Simulation summary

* pristine Cu(111), (benzene)(1,3-cyclohexadiene)ruthenium adsorbed on a full inhibitor layer of butanethiol (bound by BuSH → C4H9S* + ½ H2; 6.1 per nm²), surface cell area 1.48 nm²: rev-vdW-DF2//r²SCAN+rVV10 (remark: not checked against measurements) molecular adsorption energy (negative if bound) -0.35 eV
* pristine Ru(0001), bis(cyclopentadienyl)dimethylhafnium adsorbed on a full inhibitor layer of bis(dimethylamino)dimethylsilane (bound by SiMe2(NMe2)2 → SiC6H17N2* + ½ H2; 1.9 per nm²), less one molecule per cell,, surface cell area 1.57 nm²: rev-vdW-DF2//r²SCAN+rVV10 (remark: not checked against measurements) molecular adsorption energy (negative if bound) -1.24 eV
* (0001) surface of wurtzite CoO bearing 5.7 bridging OH groups per square nanometre, representing cobalt native oxide, tetrakis(dimethylamido)hafnium adsorbed on a full inhibitor layer of acetylacetone (enol) (bound by Hacac + OH* → C5H7O2* + H2O; 2.8 per nm²), less one molecule per cell,, surface cell area 1.40 nm²: r²SCAN+rVV10 (remark: not checked against measurements; it binds more strongly between the inhibitors) molecular adsorption energy (negative if bound) -0.81 eV
* OH-terminated amorphous HfO₂ (6.7 OH nm⁻²), (cyclopentadienyl)indium adsorbed on a full inhibitor layer of (dimethylamino)trimethylsilane (bound by SiMe3(NMe2) + H* → SiC3H9* + C2H7N; 2.5 per nm²), less one molecule per cell,, surface cell area 1.19 nm²: ωB97M-V//r²SCAN+rVV10 (remark: not checked against measurements; one patch of a glass that a learned potential made) molecular adsorption energy (negative if bound) -0.85 eV
* bare (100) face of TiN, Mo(CO)6 adsorbed on a full inhibitor layer of 3-hexyne (bound by hexyne → C6H9* + ½ H2; 2.8 per nm²), less one molecule per cell,, surface cell area 1.78 nm²: rev-vdW-DF2//r²SCAN+rVV10 (remark: not checked against measurements) molecular adsorption energy (negative if bound) -0.45 eV
* OH-terminated amorphous Al₂O₃ (7.2 OH nm⁻²), trimethylindium adsorbed on a full inhibitor layer of aniline (bound by aniline + OH* → C6H6N* + H2O; 4.5 per nm²), surface cell area 1.11 nm²: optB88-vdW//r²SCAN+rVV10 (remark: not checked against measurements; one patch of a glass that a learned potential made; the slab has a lower form) molecular adsorption energy (negative if bound) -0.56 eV
* pristine W(110), H2 adsorbed on a full inhibitor layer of ethanethiol (bound by EtSH → C2H5S* + ½ H2; 6.1 per nm²), surface cell area 1.48 nm²: optB88-vdW//r²SCAN+rVV10 (remark: r2SCAN+rVV10 missed its lab check on layers' densities and losses) molecular adsorption energy (negative if bound) -0.06 eV
* pristine Mo(110), H2 adsorbed on a full inhibitor layer of iodoethane (bound by EtI → C2H5* + I*; 2.6 per nm²), surface cell area 1.54 nm²: r²SCAN+rVV10 (remark: this method missed its lab check on layers' densities and losses) molecular adsorption energy (negative if bound) -0.05 eV
* Si(100)-(2×1), with one H on each dimer atom, carrying the product of MoOCl4 → MoOCl3* + Cl* (opening one of the surface's Si-Si bonds), H2 adsorbed, surface cell area 1.18 nm²: optB88-vdW//r²SCAN+rVV10 (remark: not checked against measurements; the precursor's own reaction is doubtful) molecular adsorption energy (negative if bound) -0.08 eV
* α-cristobalite SiO2(101) with 4.9 Si-H per nm², RuO4 adsorbed, 1.63 nm² cell: rev-vdW-DF2//r²SCAN+rVV10 (remark: not checked against measurements; a lower, reacted state exists) molecular adsorption energy (negative if bound) -0.24 eV
* a-Si₃N₄ with 4.3 NH₂/nm² and 4.3 NH/nm², bis(N,N'-diisopropylacetamidinato)cobalt adsorbed, surface cell area 2.33 nm²: optB88-vdW//r²SCAN+rVV10 (remark: not checked against measurements; one patch of a glass that a learned potential made; the slab has a lower form) molecular adsorption energy (negative if bound) -1.53 eV
* hydroxylated hexagonal La2O3(0001), with 10.0 OH per nm², MoF6 adsorbed, 1.20 nm² cell: HSE06-D3(BJ)//r²SCAN+rVV10 (remark: not checked against measurements; includes a surface proton's move; the slab has a lower form; the surface has many forms, and lower ones may exist) molecular adsorption energy (negative if bound) -3.62 eV
* bare C54-TiSi2(001), H2O adsorbed on a full inhibitor layer of ethanol (bound by EtOH → C2H5O* + H*; 5.1 per nm²), 1.57 nm² cell: rev-vdW-DF2//r²SCAN+rVV10 (remark: r2SCAN+rVV10 missed its lab check on layers' densities and losses; the reference surface relaxed to a lower form; the slab has a lower form) molecular adsorption energy (negative if bound) -0.38 eV
* hydroxylated monoclinic ZrO2(-111), with 4.5 bridging OH per nm², carrying the product of O-H* + MoCp2H2 → O-MoH2(C5H5)* + CpH, H2 adsorbed, surface cell area 1.33 nm²: HSE06-D3(BJ)//r²SCAN+rVV10 (remark: not checked against measurements) molecular adsorption energy (negative if bound) -0.17 eV
* disordered RuO2 layer on Ru(0001), with 3.8 OH per nm² (a model of ruthenium's native oxide), MoCl5 adsorbed on a full inhibitor layer of 3-hexyne (bound by hexyne → C6H10*; 0.6 per nm²), 1.57 nm² cell: rev-vdW-DF2//r²SCAN+rVV10 (remark: not checked against measurements; its electronic state is in doubt; one patch of a glass that a learned potential made) molecular adsorption energy (negative if bound) -1.60 eV
* uncovered cubic TaN(100) in a distorted form, HfCl4 adsorbed on a full inhibitor layer of (dimethylamino)trimethylsilane (bound by SiMe3(NMe2) → SiC5H14N* + ½ H2; 1.9 per nm²), less one molecule per cell,, surface cell area 1.54 nm²: r²SCAN+rVV10 (remark: not checked against measurements; its electronic state is in doubt; the ideal slab's distortion is peculiar to this cell) molecular adsorption energy (negative if bound) -3.27 eV